TaGeSi (C2/c)
functional: mBEEF
density of states N(E) averaged over approximately E_F ± 0.2 eV: 0.289 states/eV per atom

Ta2V3Ni (R-3m)
functional: rSCAN
density of states N(E) averaged over approximately E_F ± 0.2 eV: 1.082 states/eV per atom

CeFeGe3 (I4mm), uniaxial strain ε = -1% along [001]
functional: PBEsol
remark: doubtful: the average over energy may be far from the value at the Fermi level itself, and can even change the other way
density of states N(E) averaged over approximately E_F ± 0.2 eV: 1.084 states/eV per atom

VMo3 (Immm)
functional: HSE06
density of states N(E) averaged over approximately E_F ± 0.2 eV: 0.359 states/eV per atom
average Fermi velocity: 8.277 10⁵ m/s
VRH shear modulus G: 118.0 GPa
Hill Young's modulus E_H: 309.1 GPa
Voigt-Reuss-Hill Poisson ratio ν_VRH: 0.310
longitudinal acoustic velocity (polycrystalline average): 6.713 km/s

NiSn (P63/mmc), uniaxial strain ε = +0.75% along [0001]
functional: r2SCAN
density of states N(E) averaged over approximately E_F ± 0.2 eV: 0.502 states/eV per atom
average Fermi velocity: 7.267 10⁵ m/s
strain energy: 0.388 meV atom⁻¹
uniaxial stress (tension positive): 1.022 GPa

BaCuIn (P-6m2)
functional: LDA
density of states N(E) averaged over approximately E_F ± 0.2 eV: 0.666 states/eV per atom
average Fermi velocity: 5.222 10⁵ m/s
VRH shear modulus G: 13.43 GPa
Hill Young's modulus E_H: 36.61 GPa
c11: 68.88 GPa
c12: 48.08 GPa

TiNbMo6 (Amm2)
functional: TPSS
density of states N(E) averaged over approximately E_F ± 0.2 eV: 0.587 states/eV per atom

wurtzite MnO
functional: r2SCAN+SOC
remark: not the ground state
density of states N(E) averaged over approximately E_F ± 0.2 eV: 0.045 states/eV per atom
largest on-site spin moment: 4.495 μ_B
largest orbital moment magnitude on any atom: 0.002 μ_B
observed: MnO (phase not stated): ordered moment 4.58 μB (for Mn, type-II antiferromagnetic phase)

TiPd5Si4 (P4/mmm)
functional: HSEsol
density of states N(E) averaged over approximately E_F ± 0.2 eV: 0.353 states/eV per atom
spin polarization around the Fermi energy: -0.49 %
largest on-site spin moment: 0.982 μ_B

L12 YAl3 (Pm-3m)
functional: vdW-DF-cx
density of states N(E) averaged over approximately E_F ± 0.2 eV: 0.306 states/eV per atom
average Fermi velocity: 8.089 10⁵ m/s
ΔE relative to P63/mmc: 1.45 meV atom⁻¹

IrAu3 (Pm-3m), with the lattice vectors of IrPd3
functional: MS2
remark: doubtful
density of states N(E) averaged over approximately E_F ± 0.2 eV: 0.735 states/eV per atom

Y3Zr2N4 (P-3m1)
functional: OFR2
density of states N(E) averaged over approximately E_F ± 0.2 eV: 0.435 states/eV per atom

AuMgBi (P3m1)
functional: LDA
density of states N(E) averaged over approximately E_F ± 0.2 eV: 0.389 states/eV per atom
average Fermi velocity: 8.321 10⁵ m/s

Sr2PdCuN (P4/mmm)
functional: LDA
density of states N(E) averaged over approximately E_F ± 0.2 eV: 0.253 states/eV per atom

TaW3 (Immm), +2% biaxial strain in the (001) plane, other dimensions held
functional: PBEsol
density of states N(E) averaged over approximately E_F ± 0.2 eV: 0.381 states/eV per atom
average Fermi velocity: 7.528 10⁵ m/s
strain energy: 25.55 meV atom⁻¹
mean in-plane stress (negative in compression): 12.12 GPa

L12 Pt3Ni (Pm-3m)
functional: HSE06
remark: doubtful: the run may have ended in a false, metastable or unconverged electronic or spin state
density of states N(E) averaged over approximately E_F ± 0.2 eV: 0.744 states/eV per atom
spin polarization around the Fermi energy: -43.38 %
largest on-site spin moment: 1.328 μ_B